TlAsO2 (space group Cc) by r2SCAN → incompressibility 14 GPa
SiAsS (space group C2/m) by HSE06 → calculated electronic band gap 1.89 eV
CdK4P2 (space group R-3m) by r2SCAN → D_calc 2.17 g cm⁻³, formation energy with respect to competing phases -68 meV per atom, atomization energy per atom 2.08 eV/atom
Li2SiS3 (space group Cmc21) by r2SCAN → mean atomic volume 19.6 Å^3/atom
CrAgO4 (space group P-1) by r2SCAN+U → incompressibility 33 GPa
Cu2NiSiO5 (space group C2/m) by HSE06 → calculated smallest valence-to-conduction band separation at the same k-point 3.60 eV
RhPd2Cs2Se4 (space group Fmmm) by HSE06 (remark: the magnetic order is undecided) → maximum local magnetic moment 0.74 μB, saturation magnetisation μ_0M_s 0.04 T, E(lowest non-FM order) − E(FM) 0.0 meV per magnetic atom
PtLa2Si3 (space group P6/mmm) by r2SCAN → incompressibility 103 GPa
Fe2Sr2Ge2N (space group C2/m) by r2SCAN+DMFT at 600 K with a fixed double counting, paramagnetic → DMFT spectral gap in the paramagnetic state 0.0 eV, largest DMFT instantaneous on-site magnetic moment (z component) 1.97 μB, largest long-time local moment (z component, paramagnetic DMFT) 0.55 μB
AlFeHf (space group Cmcm), (001)-oriented surface by r2SCAN → surface energy σ 2.08 J m⁻²
MnV2O5 (space group Cmcm) by HSE06 → calculated smallest valence-to-conduction band separation at the same k-point 3.60 eV, D_calc 3.73 g cm⁻³, formation energy with respect to competing phases -26 meV per atom
ordered HgTe0.75Se0.25 (space group Pmn21), (100)-oriented surface by r2SCAN+rVV10 (remark: perhaps lowered by a distortion) → surface energy σ 0.24 J m⁻²